Relaxed structures from a DFT study of Ge on C's site at the Lomer edge dislocation in C (Fd-3m)

They can include metastable forms and reference structures, such as a clean host or a free molecule. Learned potentials proposed many of the starting structures, and made any amorphous part.

The defect in the dipole's cell (C559Ge), relaxed in r2SCAN:
560
Lattice="12.608 -12.6352 -1.2587 12.6073 12.6352 1.2585 0 0 10.0687" pbc="T T T"
C 12.627 -11.271 -0.001
C 13.989 -10.379 -0.001
C 11.496 -10.333 -0.001
C 12.91 -7.665 -0.001
C 15.447 -7.688 -0.001
C 7.975 -7.558 -0.001
C 10.436 -7.631 -0.001
C 11.687 -6.757 -0.001
C 14.19 -6.771 -0.001
C 16.752 -6.783 -0.001
C 6.722 -6.727 -0.001
C 9.226 -6.735 -0.001
C 5.48 -4.226 -0.001
C 7.964 -4.226 -0.001
C 10.4 -4.127 -0.001
C 12.865 -4.07 -0.001
C 15.41 -4.037 -0.001
C 18.016 -3.978 -0.001
C 20.643 -3.978 -0.001
C 6.722 -3.429 -0.001
C 4.309 -3.3 -0.001
C 9.135 -3.3 -0.001
C 11.558 -3.187 -0.001
C 14.062 -3.149 -0.001
C 16.645 -3.096 -0.002
C 22.014 -3.096 -0.002
C 19.33 -3.009 -0.002
C 5.923 -0.845 -0.001
C 7.521 -0.845 -0.001
C 0.987 -0.472 -0.001
C 3.497 -0.543 -0.001
C 9.946 -0.543 -0.001
C 12.456 -0.472 -0.001
C 14.985 -0.428 -0.004
C 23.674 -0.428 -0.004
C 17.597 -0.35 -0.021
C 21.062 -0.35 -0.021
C 12.476 -12.159 1.258
C 14.069 -9.483 1.258
C 11.568 -9.44 1.259
C 12.871 -8.561 1.259
C 15.414 -8.6 1.258
C 10.403 -8.501 1.26
C 6.722 -5.892 1.261
C 9.227 -5.885 1.261
C 11.687 -5.873 1.258
C 14.19 -5.863 1.258
C 16.752 -5.855 1.258
C 19.33 -5.851 1.258
C 5.467 -5.06 1.259
C 7.977 -5.06 1.259
C 10.438 -4.996 1.258
C 12.908 -4.966 1.258
C 15.444 -4.949 1.258
C 18.034 -4.91 1.258
C 6.722 -2.621 1.258
C 4.376 -2.434 1.258
C 9.067 -2.434 1.258
C 11.466 -2.295 1.258
C 13.975 -2.255 1.258
C 16.578 -2.194 1.258
C 22.081 -2.194 1.258
C 19.33 -2.088 1.258
C 5.636 -1.672 1.258
C 7.807 -1.671 1.258
C 3.315 -1.43 1.258
C 10.128 -1.43 1.258
C 12.6 -1.358 1.258
C 15.132 -1.31 1.258
C 23.527 -1.31 1.258
C 17.769 -1.207 1.258
C 20.89 -1.207 1.258
C 5.17 1.191 1.258
C 8.274 1.191 1.258
C 2.541 1.313 1.258
C 10.903 1.313 1.258
C 13.425 1.365 1.258
C 15.867 1.439 1.258
C 22.792 1.439 1.258
C 18.1 1.5 1.258
C 20.559 1.501 1.258
C 6.721 2.075 1.258
C 3.978 2.186 1.258
C 9.465 2.186 1.258
C 12.062 2.256 1.258
C 14.555 2.302 1.258
C 16.943 2.415 1.258
C 21.715 2.415 1.258
Ge 19.329 2.693 1.258
C 5.427 4.904 1.258
C 8.016 4.904 1.258
C 10.604 4.947 1.258
C 13.141 4.97 1.258
C 15.615 5.004 1.258
C 18.076 5.077 1.258
C 6.722 5.845 1.258
C 9.299 5.852 1.258
C 11.861 5.864 1.258
C 14.364 5.878 1.258
C 16.826 5.9 1.258
C 15.651 8.508 1.258
C 10.641 8.598 1.257
C 13.186 8.565 1.258
C 14.493 9.448 1.258
C 11.989 9.486 1.258
C 12.611 -11.272 2.517
C 13.983 -10.378 2.517
C 11.474 -10.334 2.518
C 12.912 -7.664 2.517
C 15.447 -7.688 2.517
C 10.441 -7.626 2.52
C 8.001 -7.531 2.543
C 11.69 -6.755 2.518
C 14.191 -6.771 2.517
C 16.753 -6.783 2.517
C 6.722 -6.716 2.528
C 9.238 -6.717 2.532
C 5.48 -4.224 2.518
C 7.964 -4.224 2.517
C 10.401 -4.126 2.517
C 12.866 -4.069 2.516
C 15.41 -4.037 2.517
C 18.016 -3.978 2.517
C 20.643 -3.978 2.517
C 6.722 -3.428 2.517
C 4.308 -3.299 2.517
C 9.135 -3.299 2.517
C 11.558 -3.186 2.516
C 14.062 -3.149 2.517
C 16.645 -3.096 2.518
C 22.014 -3.096 2.518
C 19.33 -3.009 2.517
C 5.923 -0.844 2.516
C 7.521 -0.844 2.516
C 0.987 -0.471 2.517
C 3.497 -0.543 2.517
C 9.946 -0.543 2.517
C 12.457 -0.471 2.517
C 14.985 -0.428 2.519
C 23.674 -0.428 2.519
C 17.597 -0.35 2.536
C 21.062 -0.35 2.536
C 5.001 0.314 2.516
C 8.443 0.314 2.516
C 2.396 0.428 2.517
C 11.047 0.428 2.517
C 13.575 0.476 2.517
C 16.075 0.546 2.521
C 22.583 0.546 2.521
C 18.507 0.805 2.529
C 20.152 0.805 2.529
C 6.722 2.999 2.517
C 4.043 3.09 2.517
C 9.4 3.09 2.517
C 11.982 3.152 2.517
C 14.484 3.195 2.518
C 16.912 3.304 2.526
C 21.747 3.304 2.526
C 5.41 3.971 2.517
C 8.033 3.971 2.517
C 10.637 4.035 2.517
C 13.18 4.074 2.518
C 15.648 4.135 2.519
C 16.824 6.75 2.519
C 9.299 6.78 2.517
C 11.861 6.772 2.517
C 14.364 6.762 2.517
C 15.613 7.639 2.516
C 8.017 7.726 2.516
C 10.607 7.687 2.516
C 13.143 7.669 2.516
C 14.585 10.34 2.516
C 12.076 10.381 2.516
C 13.45 11.277 2.516
C 18.066 4.275 2.565
C 20.592 4.275 2.565
C 19.329 3.561 2.734
C 12.468 -12.159 3.776
C 14.067 -9.484 3.775
C 11.563 -9.441 3.776
C 12.869 -8.562 3.776
C 15.414 -8.601 3.775
C 10.403 -8.499 3.777
C 6.722 -5.885 3.78
C 9.233 -5.876 3.782
C 11.689 -5.871 3.776
C 14.191 -5.863 3.775
C 16.752 -5.855 3.775
C 19.33 -5.851 3.775
C 5.465 -5.055 3.778
C 7.978 -5.055 3.778
C 10.442 -4.991 3.779
C 12.909 -4.965 3.775
C 15.444 -4.949 3.776
C 18.034 -4.91 3.776
C 6.722 -2.619 3.775
C 4.376 -2.432 3.775
C 9.068 -2.432 3.775
C 11.467 -2.294 3.775
C 13.975 -2.255 3.776
C 16.576 -2.198 3.781
C 22.083 -2.198 3.781
C 19.33 -2.09 3.779
C 5.636 -1.67 3.775
C 7.807 -1.67 3.775
C 3.314 -1.429 3.775
C 10.129 -1.429 3.775
C 12.602 -1.358 3.775
C 15.132 -1.312 3.777
C 23.526 -1.312 3.777
C 17.763 -1.212 3.784
C 20.896 -1.212 3.784
C 5.168 1.191 3.775
C 8.275 1.191 3.775
C 2.536 1.312 3.775
C 10.908 1.312 3.775
C 13.44 1.363 3.776
C 15.912 1.434 3.777
C 22.746 1.434 3.777
C 18.241 1.671 3.783
C 20.418 1.671 3.783
C 6.721 2.075 3.775
C 3.976 2.186 3.775
C 9.467 2.186 3.775
C 12.068 2.257 3.776
C 14.577 2.301 3.777
C 16.979 2.436 3.78
C 21.679 2.436 3.78
C 19.329 2.631 3.84
C 5.427 4.904 3.775
C 8.016 4.904 3.775
C 10.604 4.947 3.775
C 13.139 4.971 3.776
C 15.61 5.009 3.779
C 18.051 5.105 3.801
C 6.722 5.845 3.775
C 9.298 5.852 3.775
C 11.86 5.865 3.776
C 14.361 5.88 3.776
C 16.813 5.918 3.79
C 15.65 8.509 3.776
C 10.641 8.598 3.775
C 13.185 8.566 3.775
C 14.492 9.449 3.775
C 11.989 9.486 3.775
C 12.608 -11.272 5.034
C 13.982 -10.379 5.034
C 11.472 -10.335 5.034
C 12.911 -7.665 5.034
C 15.447 -7.688 5.034
C 7.981 -7.556 5.034
C 10.439 -7.627 5.034
C 11.689 -6.755 5.034
C 14.191 -6.771 5.034
C 16.753 -6.784 5.034
C 6.722 -6.725 5.034
C 9.23 -6.729 5.034
C 5.479 -4.22 5.034
C 7.965 -4.22 5.034
C 10.404 -4.121 5.034
C 12.866 -4.069 5.034
C 15.41 -4.038 5.035
C 18.016 -3.978 5.035
C 20.643 -3.978 5.035
C 6.722 -3.425 5.034
C 4.307 -3.296 5.034
C 9.136 -3.296 5.034
C 11.56 -3.184 5.034
C 14.062 -3.149 5.034
C 16.644 -3.097 5.036
C 22.015 -3.097 5.036
C 19.33 -3.008 5.035
C 5.922 -0.844 5.034
C 7.521 -0.844 5.034
C 0.982 -0.471 5.034
C 3.495 -0.543 5.034
C 9.948 -0.543 5.034
C 12.461 -0.471 5.034
C 14.994 -0.426 5.034
C 23.665 -0.426 5.034
C 17.602 -0.321 5.036
C 21.057 -0.32 5.036
C 5 0.315 5.034
C 8.444 0.315 5.034
C 2.393 0.428 5.034
C 11.05 0.428 5.034
C 13.583 0.476 5.034
C 16.095 0.545 5.035
C 22.563 0.545 5.035
C 18.526 0.84 5.036
C 20.133 0.84 5.036
C 6.722 2.999 5.034
C 4.042 3.09 5.034
C 9.401 3.09 5.034
C 11.984 3.151 5.034
C 14.489 3.194 5.034
C 16.913 3.307 5.037
C 21.746 3.307 5.037
C 5.41 3.971 5.034
C 8.033 3.971 5.034
C 10.637 4.035 5.034
C 13.182 4.074 5.034
C 15.648 4.136 5.035
C 18.082 4.24 5.044
C 20.577 4.241 5.044
C 9.299 6.78 5.034
C 11.86 6.772 5.034
C 14.362 6.764 5.035
C 16.818 6.759 5.04
C 15.609 7.645 5.037
C 8.017 7.726 5.034
C 10.606 7.687 5.034
C 13.142 7.67 5.034
C 14.584 10.341 5.034
C 12.076 10.38 5.035
C 13.449 11.278 5.034
C 19.329 3.436 5.068
C 12.468 -12.159 6.292
C 14.067 -9.484 6.292
C 11.563 -9.441 6.291
C 12.869 -8.562 6.292
C 15.413 -8.601 6.292
C 10.403 -8.499 6.291
C 6.722 -5.885 6.287
C 9.233 -5.876 6.286
C 11.689 -5.871 6.291
C 14.19 -5.864 6.292
C 16.752 -5.856 6.292
C 19.33 -5.851 6.292
C 5.465 -5.055 6.289
C 7.978 -5.055 6.289
C 10.441 -4.991 6.289
C 12.909 -4.966 6.292
C 15.443 -4.95 6.292
C 18.034 -4.91 6.292
C 6.722 -2.619 6.293
C 4.375 -2.432 6.293
C 9.068 -2.432 6.293
C 11.468 -2.294 6.293
C 13.976 -2.255 6.292
C 16.578 -2.191 6.292
C 22.081 -2.191 6.292
C 19.33 -2.083 6.292
C 5.636 -1.67 6.293
C 7.808 -1.67 6.293
C 3.314 -1.429 6.293
C 10.13 -1.429 6.293
C 12.603 -1.357 6.293
C 15.136 -1.311 6.292
C 23.523 -1.311 6.292
C 17.769 -1.195 6.292
C 20.89 -1.195 6.292
C 5.168 1.191 6.292
C 8.276 1.191 6.292
C 2.534 1.312 6.292
C 10.909 1.312 6.292
C 13.443 1.363 6.292
C 15.917 1.433 6.292
C 22.742 1.434 6.292
C 18.242 1.671 6.292
C 20.417 1.672 6.292
C 6.721 2.075 6.292
C 3.976 2.186 6.292
C 9.467 2.186 6.292
C 12.07 2.257 6.292
C 14.579 2.3 6.292
C 16.98 2.437 6.292
C 21.678 2.437 6.292
C 19.329 2.626 6.292
C 5.427 4.904 6.292
C 8.016 4.904 6.292
C 10.604 4.947 6.292
C 13.141 4.97 6.292
C 15.612 5.008 6.292
C 18.07 5.079 6.292
C 6.722 5.845 6.292
C 9.298 5.851 6.292
C 11.86 5.864 6.292
C 14.362 5.88 6.292
C 16.821 5.906 6.292
C 15.647 8.514 6.292
C 10.641 8.597 6.294
C 13.185 8.566 6.293
C 11.989 9.486 6.293
C 14.491 9.452 6.292
C 12.611 -11.272 7.55
C 11.474 -10.334 7.549
C 10.441 -7.626 7.547
C 8.001 -7.531 7.524
C 11.69 -6.756 7.55
C 6.722 -6.716 7.54
C 9.238 -6.717 7.536
C 5.48 -4.224 7.55
C 7.964 -4.224 7.55
C 15.409 -4.038 7.549
C 18.016 -3.978 7.549
C 20.643 -3.978 7.549
C 16.643 -3.097 7.548
C 22.016 -3.097 7.548
C 19.33 -3.008 7.549
C 23.665 -0.426 7.55
C 17.602 -0.321 7.549
C 21.057 -0.32 7.549
C 16.095 0.545 7.55
C 22.563 0.545 7.55
C 18.526 0.84 7.548
C 20.133 0.84 7.548
C 14.489 3.194 7.55
C 16.913 3.307 7.547
C 21.746 3.307 7.547
C 19.329 3.436 7.516
C 15.648 4.136 7.549
C 18.082 4.24 7.54
C 20.577 4.24 7.54
C 14.362 6.764 7.55
C 16.818 6.759 7.544
C 15.609 7.644 7.547
C 13.983 -10.378 7.55
C 12.912 -7.664 7.55
C 15.447 -7.688 7.551
C 14.191 -6.771 7.55
C 16.753 -6.784 7.551
C 10.4 -4.126 7.55
C 12.865 -4.07 7.551
C 6.722 -3.428 7.55
C 4.308 -3.299 7.551
C 9.135 -3.299 7.551
C 11.558 -3.187 7.551
C 14.062 -3.15 7.55
C 5.922 -0.844 7.551
C 7.521 -0.844 7.551
C 0.982 -0.471 7.551
C 3.495 -0.543 7.551
C 9.948 -0.543 7.551
C 12.461 -0.471 7.551
C 14.994 -0.426 7.55
C 5 0.314 7.551
C 8.444 0.315 7.551
C 2.393 0.428 7.551
C 11.05 0.428 7.551
C 13.583 0.476 7.551
C 6.722 2.999 7.551
C 4.042 3.09 7.551
C 9.401 3.09 7.551
C 11.984 3.151 7.551
C 5.41 3.971 7.551
C 8.033 3.971 7.551
C 10.638 4.035 7.551
C 13.182 4.074 7.55
C 9.299 6.779 7.551
C 11.861 6.771 7.551
C 8.017 7.725 7.551
C 10.608 7.685 7.551
C 13.142 7.669 7.551
C 14.583 10.342 7.551
C 12.075 10.381 7.551
C 13.448 11.278 7.551
C 19.329 2.631 8.744
C 12.476 -12.159 8.809
C 14.069 -9.484 8.809
C 11.568 -9.44 8.808
C 12.871 -8.561 8.808
C 15.414 -8.6 8.809
C 10.403 -8.501 8.807
C 6.722 -5.892 8.806
C 9.227 -5.885 8.807
C 11.687 -5.873 8.809
C 14.19 -5.864 8.809
C 16.752 -5.856 8.809
C 19.33 -5.851 8.809
C 5.467 -5.06 8.808
C 7.977 -5.06 8.808
C 10.438 -4.997 8.809
C 12.908 -4.966 8.809
C 15.444 -4.949 8.809
C 18.034 -4.91 8.809
C 6.722 -2.621 8.809
C 4.376 -2.434 8.809
C 9.068 -2.434 8.809
C 11.466 -2.295 8.809
C 13.975 -2.256 8.808
C 16.576 -2.198 8.804
C 22.083 -2.198 8.804
C 19.33 -2.091 8.805
C 5.636 -1.671 8.809
C 7.807 -1.672 8.809
C 3.315 -1.431 8.809
C 10.129 -1.43 8.809
C 12.601 -1.358 8.809
C 15.132 -1.312 8.807
C 23.527 -1.312 8.807
C 17.763 -1.212 8.8
C 20.896 -1.212 8.8
C 5.168 1.191 8.809
C 8.275 1.191 8.809
C 2.536 1.312 8.809
C 10.908 1.312 8.809
C 13.44 1.363 8.809
C 15.913 1.434 8.807
C 22.746 1.434 8.807
C 18.241 1.671 8.802
C 20.418 1.671 8.802
C 6.721 2.075 8.809
C 3.976 2.186 8.809
C 9.467 2.186 8.809
C 12.068 2.257 8.809
C 14.577 2.301 8.808
C 16.979 2.436 8.804
C 21.679 2.436 8.804
C 5.427 4.904 8.809
C 8.016 4.904 8.809
C 10.604 4.947 8.809
C 13.14 4.971 8.809
C 15.61 5.009 8.806
C 18.051 5.105 8.783
C 6.722 5.845 8.809
C 9.298 5.851 8.809
C 11.86 5.864 8.809
C 14.361 5.88 8.808
C 16.813 5.918 8.794
C 15.65 8.509 8.809
C 10.642 8.597 8.808
C 13.186 8.565 8.809
C 14.493 9.449 8.809
C 11.989 9.485 8.809
C 19.329 3.561 9.85
C 18.066 4.275 10.019
C 20.592 4.275 10.019
C 5.001 0.314 10.068
C 8.443 0.314 10.068
C 2.396 0.428 10.068
C 11.047 0.428 10.068
C 13.575 0.476 10.067
C 16.075 0.546 10.063
C 22.583 0.546 10.063
C 18.507 0.805 10.055
C 20.152 0.805 10.055
C 6.722 2.999 10.068
C 4.043 3.09 10.068
C 9.4 3.09 10.068
C 11.982 3.152 10.068
C 14.484 3.195 10.067
C 16.912 3.304 10.059
C 21.746 3.304 10.059
C 5.41 3.971 10.068
C 8.033 3.971 10.068
C 10.637 4.035 10.068
C 13.18 4.074 10.067
C 15.648 4.135 10.066
C 16.824 6.75 10.065
C 9.299 6.78 10.068
C 11.861 6.772 10.068
C 14.364 6.762 10.068
C 15.613 7.639 10.068
C 8.017 7.726 10.068
C 10.607 7.686 10.068
C 13.143 7.669 10.068
C 14.584 10.34 10.068
C 12.076 10.38 10.067
C 13.45 11.277 10.068
